Y8BTe4Se3 (space group R-3m), I substituting for Te (site 1 of 2), 1 in 8; DFT (LDA); D(E) averaged from about 0.4 eV below to about 0.4 eV above EF 0.393 states/eV per atom